| formula | symmetry | method | average volume per atom [Å³/atom] |
|---|---|---|---|
| orthorhombic Cs$_{2}$Al$_{2}$As$_{2}$O$_{7}$ | Imm2 | r2SCAN | 18.9 |